1. Sc2Se2Te (Immm, no. 71): r2SCAN electron band mass 0.59 m₀